DFT results

Compound	Case	Functional	Remark	Result
the reaction Ti(NH2)Cl3* → Ti(NH)Cl3* + H* on N/Ti-terminated TiN(100)	-	RPBE//rev-vdW-DF2	this method puts whole depositions too far uphill	reaction energy (each species adsorbed separately) 0.81 eV
dissociation of adsorbed Al(CH₃)₂ClI into Al(CH₃)₂Cl* and I* on Al-terminated Al₃Ti(110)	-	rev-vdW-DF2	this method puts whole depositions too far uphill; an adsorbate has partly split	reaction energy (each species adsorbed separately) -0.03 eV
elementary step *NH₃ + *O → *NH₂ + *OH on the Si-terminated RhSi(011) surface (MnP structure, b < a < c)	-	rev-vdW-DF2	not checked against measurements	reaction energy (each species adsorbed separately) -1.10 eV
the reaction Ni(tmeda)Cl* → Ni(tmeda)* + Cl* on Ni-terminated δ-Ni2Si(100) (axes b < a < c)	tmeda: tetramethylethylenediamine	RPBE//rev-vdW-DF2	this method puts whole depositions too far uphill	reaction energy (each species adsorbed separately) -0.48 eV
reaction Al(EtCp)I* → AlI* + (EtCp)* on Al/Ir-terminated IrAl(110)	-	rev-vdW-DF2	this method puts whole depositions too far uphill	reaction energy (each species adsorbed separately) 0.10 eV
2×1 reconstruction of the Si₀.₅Ge₀.₅ (100) surface terminated with one chlorine per dimerized atom	reaction B2H6 → B2H5* + H*, cell footprint 1.22 nm²	rev-vdW-DF2//r2SCAN+rVV10	not checked against measurements; one random arrangement of the alloy	reaction energy (from the separated reactants to the adsorbed products) 0.65 eV
clean Si(100)-p(2×2) with buckled dimers	etch step (*Si)2(*SiF)SiF → (*Si)2SiF2 + *Si (F moving from its neighbour; once the site has reacted with 1 F2), simulation cell with a 1.18 nm² cross-section parallel to the surface	RPBE//r2SCAN+rVV10	not checked against measurements; other bonds change too	reaction energy (to the product, at the best site found) 1.49 eV
SiI₂OH* → SiI₂* + OH* on Si-terminated tetragonal MoSi₂(112)	-	RPBE//rev-vdW-DF2	not checked against measurements; a pose with a barely broken bond is lower	reaction energy (each species adsorbed separately) -0.29 eV
fragmentation of surface-bound CF₃CO into surface-bound CF₃ and CO on the (111) face of rhodium initially covered by 4.0 CO/nm²	1.01 nm² of surface per periodic cell	optB88-vdW//rev-vdW-DF2	not checked against measurements	reaction energy (each species adsorbed separately) -0.75 eV
the reaction CH3CCC(CH3)O* → CH3CCCCH3* + O* on Mo(110)	-	rev-vdW-DF2	not checked against measurements	reaction energy (each species adsorbed separately) -1.42 eV
bare ruthenium(0001)	reaction RuCpEt(CO)2 → C9H9O2Ru* + H* (by C-H scission; RuCpEt(CO)2 = dicarbonyl(cyclopentadienyl)(ethyl)ruthenium) at a full inhibitor layer of acetic acid (bound by AcOH → C2H3O2* + ½ H2; 7.6 per nm²), less one molecule per cell,, cell footprint 1.57 nm²	optB88-vdW//r2SCAN+rVV10	not checked against measurements; a product has no bond to the surface, and might desorb; other bonds change too	reaction energy (from the separated reactants to the adsorbed products) 0.47 eV
bare tungsten(110)	reaction SiH(NMe2)3 → SiH(NMe2)2* + NMe2* (SiH(NMe2)3 = tris(dimethylamino)silane) at a full inhibitor layer of (dimethylamino)trimethylsilane (bound by SiMe3(NMe2) → SiC5H14N* + ½ H2; 2.0 per nm²), cell footprint 1.48 nm²	optB88-vdW//r2SCAN+rVV10	not checked against measurements; other bonds change too; the inhibitors move aside, over an unknown barrier	reaction energy (from the separated reactants to the adsorbed products) 0.68 eV
dissociation of adsorbed SiHCl into SiCl* and H* on Si-terminated NiSi₂(111)	-	RPBE//rev-vdW-DF2	not checked against measurements	reaction energy (each species adsorbed separately) 0.03 eV
dissociation of adsorbed CH₂N into adsorbed CH₂ and an adsorbed N atom on Si-terminated PtSi(011) (axes b < a < c)	-	r2SCAN+rVV10//rev-vdW-DF2	not checked against measurements; the surface itself rearranges	reaction energy (each species adsorbed separately) 1.11 eV
*SiH₃OH → *SiH₂OH + *H on t-WSi₂(112) (tetragonal phase, Si-terminated)	-	RPBE//rev-vdW-DF2	not checked against measurements	reaction energy (each species adsorbed separately) -0.94 eV
adsorbate-free Ag(111)	etch step Cl2(g) → 2 Cl (each on 3 Ag) (Cl2 breaking its Cl-Cl bond), simulation cell with a 1.15 nm² cross-section parallel to the surface	rev-vdW-DF2//r2SCAN+rVV10	not checked against measurements	reaction energy (from the separated reactants to the product) -3.29 eV
reaction of adsorbed cyclo[CCCH₂CH₂CCCH₂CH₂] with adsorbed O to adsorbed cyclo[CCCH₂CH₂CCCH₂CH] and OH on Ir(211)	-	optB88-vdW//rev-vdW-DF2	not checked against measurements	reaction energy (each species adsorbed separately) -0.14 eV
formation of adsorbed Cp and H from adsorbed cyclopentadiene on the NbSi₂(101̄2) slab terminated by silicon	-	r2SCAN+rVV10//rev-vdW-DF2	not checked against measurements	reaction energy (each species adsorbed separately) 0.02 eV
bare platinum(111)	reaction HfCl4 → HfCl3* + Cl* at a full inhibitor layer of ethanol (bound by EtOH → C2H5O* + ½ H2; 4.2 per nm²), less one molecule per cell,, cell footprint 1.67 nm²	r2SCAN+rVV10	not checked against measurements; the inhibitors move aside, over an unknown barrier	reaction energy (from the separated reactants to the adsorbed products) -1.35 eV
reaction Hf(N(CH3)2)2N* → Hf(N(CH3)2)N* + N(CH3)2* on Hf/N-terminated HfN(100)	-	RPBE//rev-vdW-DF2	this method puts whole depositions too far uphill; the program warned about an electronic state	reaction energy (each species adsorbed separately) 0.72 eV
HfSi(210) surface reaction SiH₂I₂* → SiHI₂* + H* (Si-terminated slab, cell edges b < c < a)	-	r2SCAN+rVV10//rev-vdW-DF2	not checked against measurements; an adsorbate has partly split	reaction energy (each species adsorbed separately) -0.31 eV
elementary step CH₃C(CH₂)CH₃* → CH₃C(CH)CH₃* + H* at the Al/Co-terminated (110) surface of CoAl	-	rev-vdW-DF2	not checked against measurements	reaction energy (each species adsorbed separately) -0.18 eV
the reaction BOC(CH3)(CHC(CH3)(O))* → acac* + B* on Cu(111)	acac: acetylacetonate	optB88-vdW//rev-vdW-DF2	not checked against measurements	reaction energy (each species adsorbed separately) 1.77 eV
amorphous Si₃N₄ film surface with NH₂ and NH site densities of 4.3 and 4.3 nm⁻², respectively	reaction N-H* + Hf(NMe2)4 → N-Hf(NMe2)3* + HNMe2 (Hf(NMe2)4 = tetrakis(dimethylamido)hafnium) at a full inhibitor layer of trichloro(propyl)silane (bound by Si(nPr)Cl3 + H* → SiC3H7Cl2* + HCl; 2.6 per nm²), cell footprint 1.16 nm²	r2SCAN+rVV10	not checked against measurements; its edge-sharing tetrahedra may be unusually reactive; one patch of a glass that a learned potential made; the separated products may be too high; the slab has a lower form	reaction energy (from the separated reactants to the separated products) 0.08 eV